Computed values

HSE06 on r2SCAN geometries gives an H atom (neighbours Zn at 1.65 Å (which has 3 O), In at 2.02 Å (5 O); nearest O at 2.51 and 2.53 Å; H at 1.91 Å) with the most spin in its sphere at an O vacancy holding two H (charge +1; as two H on metals; the missing O was bonded to 3 In and 1 Zn; nearest metals Zn at 1.7 Å, In at 2.3 Å, In at 2.3 Å, In at 2.5 Å and Zn at 3.0 Å) in non-crystalline InGaZnO4 (remark: a learned potential made the glass; the structure isn't a minimum in HSE06; this form is never the stable one in HSE06) a ¹H isotropic hyperfine parameter a of 677 MHz, a principal hyperfine parameter Aii of ¹H (smallest in magnitude) of 674 MHz, an intermediate-magnitude principal value of the ¹H hyperfine tensor of 676 MHz and a ¹H hyperfine coupling tensor principal component (largest in magnitude) of 681 MHz.